Simulation summary

cubic CaTiO3 [Pm-3m] was studied in HSE03, where its theoretical smallest direct gap equals 3.680 eV. When CaTiO3 (orthorhombic perovskite, Pnma) is measured, the smallest direct gap is 3.5 eV (Gamma-Gamma, approximate).
Within HSE06@PBE, AlBa₂NbO₆ [P4/mmm] is found to have a theoretical smallest direct gap of 2.738 eV.
Within PBE+D3(BJ), SiSe₂ (silicon diselenide) [Ibam] (-1.5% (100) biaxial strain) is found to have a theoretical smallest direct gap of 1.660 eV.
Within r²SCAN, Al₃ScN₄ [P-43m] is found to have a theoretical smallest direct gap of 4.179 eV.